Calculated properties

Crystal, Space group, Case, Theory, Result
cubic ordered Mg₀.₅Cd₀.₅In₂O₄, F4̄3m, -, r²SCAN, theoretical band-gap energy 2.04 eV
tetragonal BeCN₂, I4̄m2, +4.5% (001) biaxial strain, TM, theoretical smallest valence-to-conduction band gap at the same k-point 4.070 eV